First-principles data

AlN(10-10), with one NH2 on each top Al and one H on each top N, after adsorbing 6.5 HCl per nm², surface unit cell of 0.93 nm²
functional: r2SCAN+rVV10
remark: from a provisional projection
mean ICOHP of the intact Al–N back bonds before modification, for surface Al bonded to 1 Cl of the added atoms: -5.41 eV
mean ICOHP of remaining aluminum–nitrogen back bonds after the modification at surface Al attached to 1 added Cl: -5.51 eV